First-principles data

## cobalt disilicide, open step edge parallel to [11-2] between (111) terraces, CaF2 type, unreconstructed, intact Si-Co-Si terrace layer, step height 1 layer, vicinal plane (132), terrace width 7.5 Å, 3rd lowest-energy edge (PBEsol, midpoint μ), min. CN = 4 at Co, ΔN_Si = −1 per period vs. bulk + terraces, for Co with CN = 4 (r_cut = 2.76 Å)
DFT-PBEsol results
displacement u_⊥ from the bulk lattice site (normal to the vicinal plane, positive outwards): -0.15 Å
average relative bond-length change Δd/d_bulk: -2.9 %
ε_d − E_F (occupied states only): -1.57 eV

## nickel monoaluminide (Pm-3m, No. 221), step running parallel to [010] on Al-terminated (100) terraces, single-height unreconstructed steps separated by 5.7 Å terraces on (201), edge termination ranked second in stability by PBEsol at the centre of the chemical potential window, lowest coordination number 6 on Al, surplus of 0.5 Al atoms per period with respect to bulk and terraces, evaluated at the Al site having 9 neighbours out to 2.98 Å
DFT-PBEsol results
displacement u_⊥ from the bulk lattice site (normal to the vicinal plane, positive outwards): 0.00 Å
average relative bond-length change Δd/d_bulk: 0.9 %

## ruthenium monoaluminide (110) (Pm-3m, No. 221), 16.9 Å slab model cleaved across an interlayer gap of 2.11 Å, relaxed with (1×1) periodicity, each face ending in Ru and Al, Ru atom 2.11 Å deeper than the atom nearest the vacuum
DFT-r2SCAN results
remark: r2SCAN probably overstates the clean faces' magnetism
outward displacement from the ideal bulk position: -0.01 Å
lateral displacement relative to the bulk-terminated position: 0.00 Å
net Bader charge: -1.98 e
d_min(Ru-Al): 2.565 Å
atomic moment μ_at: 0.10 μ_B

## copper (Fm-3m, No. 225), step running along the [010] direction on the (100) facet, unreconstructed monolayer-high step modeled by a (401) vicinal slab with 7.1 Å terraces, at the Cu site having 9 neighbors within a radius of 3.03 Å
DFT-PBEsol results
displacement u_⊥ from the bulk lattice site (normal to the vicinal plane, positive outwards): 0.03 Å
average relative bond-length change Δd/d_bulk: -0.3 %
ε_d − E_F (occupied states only): -2.55 eV

## titanium mononitride (Fm-3m, No. 225), type A step edge (close-packed, square-microfaceted) on the nitrogen-terminated (111) face, vicinal (112), terrace width = 6.9 Å, step height = 1 layer, unreconstructed, minimum-energy edge termination (PBEsol, midpoint μ), CN_min = 3 (N), N deficit vs bulk + terraces = 0.33 atoms/period, site: N with CN = 5, r_cut = 2.53 Å
DFT-PBEsol results
displacement u_⊥ from the bulk lattice site (normal to the vicinal plane, positive outwards): -0.09 Å
average relative bond-length change Δd/d_bulk: -0.5 %